First-principles data

Au₇Cd₃ (C2/m, no. 12) / r²SCAN / mass per unit volume: 15.63 g/cm^3 / ⟨d_NN⟩: 2.914 Å / mean Cd–neighbor distance (12 nearest neighbors): 2.957 Å
Mg4Pb4Te3SSe4 (P1) / HSE06 / mass per unit volume: 6.479 g/cm^3 / ⟨d_NN⟩: 2.829 Å / length of lattice vector a: 7.409 Å / cell parameter along the b axis: 8.359 Å / c-axis lattice parameter: 8.376 Å / mean S–neighbor distance (6 nearest neighbors): 2.895 Å